First-principles data

InGaZnO4 in the amorphous phase, Ga atom (bonded to 4 O; 3.86 Å from the defect) at interstitial H (charge -1; as H on metal; nearest metals Zn at 1.6 Å, Zn at 1.7 Å, Zn at 3.0 Å, Ga at 3.1 Å and Zn at 3.2 Å)
functional: r2SCAN
remark: such values missed their lab check; a learned potential made the glass; usually not the lowest form at this charge
gallium-71 quadrupolar coupling C_Q: -7.4 MHz
EFG asymmetry parameter η: 0.88